First-principles data

Hf$_{3}$AlP (Cmcm, orthorhombic) was studied in DFT-r2SCAN, where its mean density of states in a window of roughly ±0.4 eV centred on E$_{F}$ equals 0.593 states/eV per atom.

delta-AuSn (P6$_{3}$/mmc, hexagonal) was studied in DFT-r2SCAN, where its mean density of states in a window of roughly ±0.4 eV centred on E$_{F}$ equals 0.328 states/eV per atom.

Within DFT-PBEsol, Zn substituting for Ga in Fe$_{5}$Ga (C2/m, monoclinic) (site fraction 1/4) is found to have a mean density of states in a window of roughly ±0.4 eV centred on E$_{F}$ of 0.875 states/eV per atom, a spin polarisation of the electronic states near the Fermi level of -13.21 %, a total spin magnetic moment of the cell of 42.91 μB and a maximum local spin moment of 2.305 μB.

Within vdW-DF3-opt2, Au substituting for Ni in NiGa5 (I4/mcm) (1 in 4) (remark: doubtful) is found to have a mean density of states in a window of roughly ±0.4 eV centred on E$_{F}$ of 0.241 states/eV per atom.